Si(001) contacted by NbC | r2SCAN meta-GGA | interface energy E<sub>int</sub>: 1.00 J/m2
amorphous SiO2/largely crystalline HfO2 with an oxide layer of 50% Ga and 50% In, at 10.9×10¹⁴ cations/cm² | r2SCAN meta-GGA (remark: a learned potential made the glass; this method failed its lab check) | threshold-voltage change (ΔV<sub>TH</sub>): -0.045 V | thickness added by the inserted layer: 3.326 Å | energy per cation with respect to the bulk crystalline oxide: 0.282 eV
Sc<sub>3</sub>Si electrode on a-Al<sub>2</sub>O<sub>3</sub> | r2SCAN meta-GGA (remark: a learned potential made the glass) | workfunction of the detached gate metal: 3.126 eV | unrelaxed work of adhesion: 3.696 J/m2
Sn(100) on Sr-ended SrHfO3(010) (orthorhombic perovskite structure) | r2SCAN+rVV10 (remark: this method failed a lab check: a work of adhesion's change between two substrates) | work of separation: 0.61 J/m2 | work of adhesion W<sub>ad</sub> (at most 2γ_metal): 0.61 J/m2 | equilibrium wetting angle θ<sub>eq</sub>: 88 degrees
orthorhombic YGe(010) grown on orthorhombic PbZrO<sub>3</sub>(100) | r2SCAN+rVV10 | shortest interatomic distance across the interface: 2.37 Å | interface dipole Δ: -0.85 eV
R3m MoS2(0001) on P-4m2 Ga2AsP(112) [zincblende (110)] | r2SCAN+rVV10 with HSE06 band edges | VBO (film relative to the substrate): -0.22 eV | CBO (film relative to the substrate): -0.56 eV
SiGe(110) contacted by C<sub>49</sub>-TiSi<sub>2</sub> | r2SCAN meta-GGA | interface energy E<sub>int</sub>: 1.32 J/m2
Cmcm ScGe2(010) on Pnma MoO3(100) | r2SCAN+rVV10 with HSE06 band edges (remark: this method failed a lab check: a barrier's change between two metals on one substrate) | n-type Schottky barrier height: 0.29 eV | p-type Schottky barrier height: 2.91 eV
P63/mcm Sc5Si3(0001) on Fm-3m CaF2(111) | r2SCAN+rVV10 | shortest interatomic distance across the interface: 2.04 Å | interface dipole Δ: 1.45 eV
cubic CuCl(110) with a tetragonal CuInS<sub>2</sub>(110) overlayer | HSE06 hybrid DFT (remark: this method missed its lab check) | VBO (film relative to the substrate): -0.16 eV | CBO (film relative to the substrate): -1.32 eV
chalcopyrite MgGeP<sub>2</sub>(110) grown on orthorhombic PtO<sub>2</sub>(010) | r2SCAN+rVV10 | work of separation: 3.14 J/m2 | shortest interatomic distance across the interface: 1.60 Å | interface dipole Δ: -2.14 eV
Tl(0001) on SnO2(110) (rutile structure) | r2SCAN+rVV10 with HSE06 band edges | n-type Schottky barrier height: -0.46 eV
orthorhombic Sb<sub>2</sub>Se<sub>3</sub>(100) with a tetragonal BaMoO<sub>4</sub>(001) overlayer | r2SCAN+rVV10 with HSE06 band edges | VBO (film relative to the substrate): -2.42 eV | CBO (film relative to the substrate): 1.76 eV
GaAs<sub>0.125</sub>Sb<sub>0.875</sub>/InAs grown on InAs(001) | HSE06 with spin–orbit coupling | CBO (second layer relative to the first layer): -0.731 eV | VBO (first layer relative to the second layer): 0.543 eV | computed E<sub>g</sub>(first layer): 0.487 eV | computed E<sub>g</sub>(second layer): 0.300 eV
tetragonal SnO<sub>2</sub>(100) with an orthorhombic LaInO<sub>3</sub>(100) overlayer | r2SCAN+rVV10 with HSE06 band edges | VBO (film relative to the substrate): 0.12 eV | CBO (film relative to the substrate): 1.62 eV
monoclinic Al<sub>2</sub>O<sub>3</sub>(100) with a tetragonal AlInP<sub>2</sub>(001) [zincblende (100)] overlayer | r2SCAN+rVV10 with HSE06 band edges | VBO (film relative to the substrate): 3.20 eV | CBO (film relative to the substrate): -1.25 eV
amorphous BaSiO3 on Si | r2SCAN with hybrid band edges (remark: a learned potential made the glass; this method failed its lab check) | CBO (insulator relative to the semiconductor): 1.823 eV | VBO (semiconductor relative to the insulator): 3.963 eV
TiN(001)/LiYF<sub>4</sub>(112) (scheelite type) interface | r2SCAN+rVV10 | interfacial distance: 1.96 Å
Si(110) contacted by NiGe | r2SCAN meta-GGA | interface energy E<sub>int</sub>: 0.65 J/m2
SiGe(110) contacted by HfRu | r2SCAN with HSE06 band edges (remark: this method failed its lab check) | n-type Schottky barrier height: 0.56 eV | p-type Schottky barrier height: 0.47 eV
a-Zn<sub>0.8</sub>Al<sub>0.2</sub>O<sub>1.1</sub>/GaN heterojunction | r2SCAN with hybrid band edges (remark: a learned potential made the glass; this method failed a lab check: barrier for electrons) | CBO (insulator relative to the semiconductor): 0.036 eV
hcp Lu(0001) grown on pyrite-type RuTe<sub>2</sub>(111) | r2SCAN+rVV10 (remark: this method failed a lab check: work of separation) | work of separation: 3.11 J/m2
Pt(001)/InTaO<sub>4</sub>(−111) (wolframite type) interface | r2SCAN+rVV10 | interfacial distance: 1.56 Å
largely disordered Al<sub>3</sub>Pt electrode on a-Al<sub>2</sub>O<sub>3</sub>, with 2 interfacial O atoms per nm² | r2SCAN meta-GGA (remark: a learned potential made the glass) | workfunction of the detached gate metal: 4.324 eV | unrelaxed work of adhesion: 2.399 J/m2